Calculated properties

P21/c monoclinic phase of Hf₀.₅Zr₀.₅O₂ with Cd dopants at 3.12% of cation sites and charge-neutralizing O vacancies at 1.56% of sites, stress-free, Zr₁₆Hf₁₅CdO₆₃ SQS supercell, one configuration by HSE (remark: not checked against measurements) -> shortest edge of the pseudocubic cell 5.147 Å, middle edge of the pseudocubic cell 5.190 Å, longest edge of the pseudocubic cell 5.321 Å
surface reaction SiHN(C(CH₃)(NCH(CH₃)₂))(CH(CH₃)₂)(ads) → iPr-AMD(ads) + SiH(ads) on δ-Ni₂Si(100) with Ni termination (lattice parameters b < a < c), iPr-amd: N,N'-diisopropylacetamidinate by harmonic transition-state theory on rev-vdW-DF2 (remark: this method missed its lab check on barriers) -> log10 of the forward rate constant in s⁻¹ (200 °C) 3.8, log10 of the forward rate constant in s⁻¹ (300 °C) 5.4, log10 of the forward rate constant in s⁻¹ (400 °C) 6.6, log10 of the backward rate constant in s⁻¹ (300 °C, per site at unit coverages) 5.9
4-layer MoS₂ slab with the stacking sequence AbA BcB CbC AcA, bottom-up stacking notation, uppercase anions by DFT-LDA (remark: not checked against measurements) -> theoretical band gap 0.9 eV
(Bi, F) co-doped anatase TiO₂ (1 Bi_Ti + 1 F_O in 8 f.u.), most stable arrangement identified, P1 cell fully relaxed at 0 GPa by GGA-PBEsol (remark: not checked against measurements; functionals give different space groups) -> lowest zone-center optical phonon (24-atom cell, no LO-TO splitting) 54 cm-1, highest zone-center optical phonon (24-atom cell, no LO-TO splitting) 807 cm-1
baddeleyite-type HfO₂, (F_O + V_Hf) complex, charge -3, on the O site with 3 Hf at 2.04 to 2.14 Å, atom: O with 2 Hf at 1.92 to 1.98 Å, 2.2 Å from the defect by r²SCAN -> Bader charge of O (ground state) -1.20 e, change in the Bader charge of O (from the perfect crystal) 0.09 e
fluorine substituting for selenium in a free-standing 2H Janus MoSSe single layer by r²SCAN+rVV10 (remark: such values missed their lab check) -> transition level above valence band (+1/0) 0.80 eV, transition level below conduction band (+1/0) 0.86 eV, transition level relative to the vacuum level (+1/0) -5.08 eV, transition level above valence band (0/-1) 1.84 eV, transition level below conduction band (0/-1) -0.17 eV, transition level relative to the vacuum level (0/-1) -4.04 eV
amorphous In-Ga oxide (In:Ga = 1:5), O atom (of those within 4 Å) whose 1s level changes most at an O vacancy (charge 0) by r²SCAN ΔSCF (remark: not checked against measurements; a learned potential made the glass; some sites include a lasting rearrangement of the glass) -> core-level O 1s binding-energy shift (relative to its element's mean in the defect-free film, mean over 8 sites) 0.08 eV, core-level O 1s binding-energy shift (relative to its element's mean in the defect-free film, lowest of 8 sites) -0.61 eV, core-level O 1s binding-energy shift (relative to its element's mean in the defect-free film, highest of 8 sites) 0.65 eV, scatter (1σ) of the core-level O 1s binding-energy shift (over 8 sites) 0.49 eV, core-level O 1s binding-energy shift (relative to its element's mean in the defect-free film, mean over the 4 sites where it's bonded to 3 Ga) 0.36 eV, core-level O 1s binding-energy shift (relative to its element's mean in the defect-free film, mean over the 3 sites where it's bonded to 1 In and 2 Ga) -0.05 eV
aqueous conversion of [Zr(O2)(OH)2(H2O)2] (roughly trigonal prismatic, singlet, ligand bound by 2 O) to [Zr(HO2)(OH)3(H2O)2] (octahedral, singlet, ligand bound by 1 O, protonated at O), balanced by liquid water; ligand, in any protonation state: peroxide by r²SCAN-D4/SMD//B3LYP-D4 with no outer waters (remark: not checked against measurements) -> standard Gibbs energy change at 25 °C 17.6 kJ/mol